thermally activated ALD of Ir on the (100) face of iridium by dosing (buta-1,3-diene)(cyclopentadienyl)iridium and then H2, doses: 10 Pa for 2 s then 100 Pa for 10 s, with 5 s purges by a mean-field microkinetic model on rev-vdW-DF2 (worse than guessing on published processes) (remark: this model missed its lab check; the model has no sink for the precursor's carbon, so any that stays limits growth; no growth of Ir; that may be false, as this functional puts deposition too far uphill) -> net Ir loading per cycle at T = 100 °C 0.0053 atoms/nm², net Ir loading per cycle at T = 200 °C 0.00 atoms/nm²
ordered Mg0.25Zn0.75Se [No. 215], K substitutional on Mg, atomically ordered alloy by DD-RSH-CAM -> K–Se nearest-neighbour bond length for charge +1 2.92 Å, K dopant offset from the lattice site at q = +1 1.27 Å, K–Se nearest-neighbour bond length for charge -1 2.87 Å, K dopant offset from the lattice site at q = -1 0.09 Å